| Formula | Case | Method | Remark | Result |
|---|---|---|---|---|
| cyclo[CCCHCHCH]* → CCHCHCHC* on Al-terminated Al₃Ti(110) | - | r2SCAN+rVV10//rev-vdW-DF2 | not checked against measurements | reaction energy (each species adsorbed separately) 0.41 eV |
| MoOCl₄* → MoOCl₃* + Cl* on Mo(110) precovered with 23.2 B/nm² | slab area 1.12 × 10⁻¹⁴ cm² per cell | r2SCAN+rVV10//rev-vdW-DF2 | this method puts whole depositions too far uphill; an adsorbed state may be short-lived | reaction energy (each species adsorbed separately) -1.95 eV |
| dissociation of SiFI₃* into SiFI₂* and I* on Si-terminated hexagonal MoSi₂(101̄1) | - | r2SCAN+rVV10//rev-vdW-DF2 | not checked against measurements; an adsorbate has partly split; the surface itself rearranges | reaction energy (each species adsorbed separately) -1.56 eV |
| pristine Ru(0001) | reaction Hf(NMe2)4 → C8H23HfN4* + H* (by C-H scission; Hf(NMe2)4 = tetrakis(dimethylamido)hafnium) at a full inhibitor layer of ethanethiol (bound by EtSH → C2H5S* + ½ H2; 6.3 per nm²), less one molecule per cell,, 1.57 nm² of surface per supercell | optB88-vdW//r2SCAN+rVV10 | not checked against measurements; a product has no bond to the surface, and might desorb | reaction energy (from the separated reactants to the adsorbed products) 0.34 eV |
| elementary step *H₂O + *O → 2 *OH over Ir(211) | - | RPBE//rev-vdW-DF2 | not checked against measurements | reaction energy (each species adsorbed separately) -0.38 eV |
| otherwise H-covered 4H-SiC(0001) | reaction BH3(g) → BH2* + H* (dissociative adsorption) at two neighbouring top atoms (bare Si and bare Si), slab model with a 0.98 nm² lateral cell | RPBE//r2SCAN+rVV10 | not checked against measurements; its electronic state is in doubt | reaction energy (from the separated reactants to the product) -2.36 eV |
| reaction Al(CH3CH(CH2)CH3)2(CH2CHCH2)* → Al(CH3CH(CH2)CH3)2* + CH2CHCH2* on Al/Rh-terminated RhAl(110) | - | RPBE//rev-vdW-DF2 | this method puts whole depositions too far uphill; a bond is so stretched that an adsorbate may be little more than its pieces | reaction energy (each species adsorbed separately) -0.22 eV |
| a-SiO₂ with 4.1 Si-CH₃ groups/nm² | etch step (*O)3Si(CH3) + H2O(g) → (*O)2Si(CH3)(OH) + *OH (H2O breaking the Si-O back bond), reaction site: Si, initial bonds to O: 1.62, 1.64 and 1.67 Å, to C: 1.85 Å, bond broken: 1.62 Å, cell area: 1.45 nm² | r2SCAN+rVV10 | not checked against measurements; may include the release of crowding strain; one patch of a glass that a learned potential made; one site of one small amorphous model | reaction energy (from the separated reactants to the product) 0.26 eV |
| loss of one I atom from adsorbed SiI₄ to the surface, forming SiI₃* and I*, on Si-terminated CoSi₂(111) | - | rev-vdW-DF2 | not checked against measurements | reaction energy (each species adsorbed separately) -1.52 eV |
| hydroxylated alpha-Al₂O₃ (0001) surface with 15.3 bridging OH groups per square nanometre | reaction O-H* + BCl3 → O-BCl2* + HCl (first ligand exchange), slab model with a 1.37 nm² lateral cell | RPBE//r2SCAN+rVV10 | not checked against measurements; other bonds change too | reaction energy (from the separated reactants to the separated products) -0.13 eV; reaction energy (from the separated reactants to the adsorbed products, before desorption) -0.30 eV; desorption energy of the gaseous product 0.16 eV |
| amorphous Si4O5N2 | reaction Si-N + HF → Si-F + H-N of one molecule with one Si-N bond, at one 1.62 Å bond picked for a low transition state, with the attacked Si bonded to 4 N, and the leaving N to 2 Si at an angle of 142° to the bond | r2SCAN+rVV10 | this method missed its lab check on reaction energies; a learned potential made the glass; the attacked bond doesn't fully break | reaction energy (from the free gas and the empty glass, negative if favourable) -1.65 eV |
| Si(100)-(2×1) with two Cl per dimer, one on each dimer atom | reaction Cl* + Si2H6 → SiH3* + SiH3Cl, 1.18 nm² of surface per supercell | ωB97M-V//r2SCAN+rVV10 | not checked against measurements; the gaseous product is hardly bound there | reaction energy (from the separated reactants to the adsorbed products) -0.42 eV |
| the reaction Si2H6* + Br* → SiH3SiH2* + HBr* on Si-terminated C49-TiSi2(021) (axes a < c < b) | - | optB88-vdW//rev-vdW-DF2 | not checked against measurements | reaction energy (each species adsorbed separately) 0.69 eV |
| reaction CNH* → NH* + C* on Sc/Si-terminated ScSi(010) (axes c < a < b) | - | optB88-vdW//rev-vdW-DF2 | not checked against measurements; the program warned about an electronic state | reaction energy (each species adsorbed separately) 0.37 eV |
| H* + MoBr₄* → HBr* + MoBr₃* on Si-terminated Mo₃Si(110) | - | RPBE//rev-vdW-DF2 | this method puts whole depositions too far uphill | reaction energy (each species adsorbed separately) 0.37 eV |
| the reaction CH3C(N)NCO* → CH3CN* + NCO* on Cu(111) | - | RPBE//rev-vdW-DF2 | not checked against measurements | reaction energy (each species adsorbed separately) -0.23 eV |
| clean Ge(001)-2×1, with its top layer of Si | reaction Ge2H6(g) → GeH3* + GeH3* (dissociative adsorption; the two halves go to facing atoms of two dimer rows) at whichever two nearby dimer atoms give the lowest path (bare Si and bare Si), 2.56 nm² cell | RPBE//r2SCAN+rVV10 | not checked against measurements; a state with two lone dangling bonds may have a lower, spin-polarized form | reaction energy (from the separated reactants to the product) -1.26 eV |
| formation of Mo(NH)(OH)* and O* from MoO(NH)(OH)* on the Mo/N-terminated β-Mo₂N(001) slab | - | optB88-vdW//rev-vdW-DF2 | this method puts whole depositions too far uphill | reaction energy (each species adsorbed separately) 0.22 eV |
| splitting of chemisorbed AlH(CH₃)Cl into adsorbed Al(CH₃)Cl and a hydrogen adatom on Al-terminated θ-CuAl₂(001) | - | rev-vdW-DF2 | this method puts whole depositions too far uphill | reaction energy (each species adsorbed separately) 0.23 eV |
| AlCl₃ + NiCl₂ → AlCl₄ + NiCl reaction with all species adsorbed on Al/Ni-terminated NiAl(110) | - | r2SCAN+rVV10//rev-vdW-DF2 | this method puts whole depositions too far uphill | reaction energy (each species adsorbed separately) 0.67 eV |
| a-HfO₂ with an OH site density of 6.7 sites/nm² | reaction [C4H10N]* + Hf(NMe2)4 → NMe2* + [C4H10N]Hf(NMe2)3 (Hf(NMe2)4 = tetrakis(dimethylamido)hafnium) at a full inhibitor layer of butylamine (bound by BuNH2 + OH* → C4H10N* + H2O; 4.2 per nm²), less one molecule per cell,, 1.19 nm² of surface per supercell | HSE06-D3(BJ)//r2SCAN+rVV10 | not checked against measurements; in the adsorbed product the ligand only bridges to the surface; one patch of a glass that a learned potential made | reaction energy (from the separated reactants to the adsorbed products) -0.46 eV |
| N₂* → 2 N* on Al/Co-terminated CoAl(110) | - | RPBE//rev-vdW-DF2 | not checked against measurements | reaction energy (each species adsorbed separately) 0.11 eV |
| reaction RhCp(CO)* → Rh(CO)* + (Cp)* on Rh(211) | - | r2SCAN+rVV10//rev-vdW-DF2 | this method puts whole depositions too far uphill; the slab's lower magnetic state isn't used | reaction energy (each species adsorbed separately) 0.03 eV |
| AlN glass | reaction Al-N + HCl → Al-Cl + H-N of one molecule with one Al-N bond, lowest of all such bonds tested | rev-vdW-DF2 on r2SCAN+rVV10 geometries | the same calculation in r2SCAN+rVV10 missed its lab check on reaction energies; a learned potential made the glass; the search is unsure in glasses with a metal; the attacked bond doesn't fully break | reaction energy (from the free gas and the empty glass, negative if favourable) -0.61 eV |
| amorphous hydrogenated silicon nitride (SiN:H) with 20 atomic percent hydrogen (simulation cell Si₄₄N₆₂H₂₆) | reaction Si-H + NH3 → Si-NH2 + H2 of one molecule with one Si-H bond, at one 1.49 Å Si–H bond selected for a low product energy, attacked Si coordinated by 1 H and 3 N, leaving H by 1 Si | r2SCAN+rVV10 | this method missed its lab check on reaction energies; the glass is a bond-switching model; other bonds change too | reaction energy (from the free gas and the empty glass, with the by-product removed to the gas, negative if favourable) -0.93 eV |
| reaction Ti(N(CH3)2)3Cp(NH)* + H* → Ti(N(CH3)2)2Cp(NH)* + HN(CH3)2* on N/Ti-terminated TiN(100) | - | RPBE//rev-vdW-DF2 | this method puts whole depositions too far uphill | reaction energy (each species adsorbed separately) -1.86 eV |
| a-TiO₂ with an OH site density of 4.1 sites/nm² | reaction O-H* + hexyne → O-(hexyne·H)* (hexyne = 3-hexyne), 1.46 nm² of surface per supercell | r2SCAN+rVV10 | not checked against measurements; one patch of a glass that a learned potential made | reaction energy (from the separated reactants to the adsorbed products) -1.28 eV |
| amorphous hydrogenated silicon carbonitride (a-SiCN:H) containing 39 at.% hydrogen (Si₃₆N₂₂C₂₈H₅₄ model) | reaction Si-CH3 + H2 → Si-H + CH4 of one molecule with one Si-CH3 bond, single typical site, bond length 1.88 Å, first shell of target Si: 4 C, of leaving C: 3 H and 1 Si, angles to the bond at C: 107°, 113°, 115° | r2SCAN on r2SCAN+rVV10 geometries | the same calculation in r2SCAN+rVV10 missed its lab check on reaction energies; the glass is a bond-switching model | reaction energy (from the free gas and the empty glass, with the by-product removed to the gas, negative if favourable) -0.38 eV |
| reaction Sc(acac)3* → Sc(CH3C(O)CHC(CH2)O)(acac)2* + H* on Al/Sc-terminated Al3Sc(111) | acac: acetylacetonate | r2SCAN+rVV10//rev-vdW-DF2 | this method puts whole depositions too far uphill | reaction energy (each species adsorbed separately) -0.20 eV |
| elementary step Hf(NH₂)Cl* → HfCl* + NH₂* on HfN(100) with mixed Hf/N termination | - | optB88-vdW//rev-vdW-DF2 | this method puts whole depositions too far uphill; the program warned about an electronic state | reaction energy (each species adsorbed separately) 1.42 eV |
| the reaction TiHF3* → TiF3* + H* on Al-terminated γ-TiAl(110) | - | r2SCAN+rVV10//rev-vdW-DF2 | this method puts whole depositions too far uphill; the energy of spin polarization is rev-vdW-DF2's; the slab's lower magnetic state isn't used | reaction energy (each species adsorbed separately) 0.12 eV |
| IrH(PF₃)* ⟶ Ir(PF₃)* + H* at the Si-terminated (011) facet of IrSi (lattice constants b < a < c) | - | optB88-vdW//rev-vdW-DF2 | this method puts whole depositions too far uphill | reaction energy (each species adsorbed separately) 0.38 eV |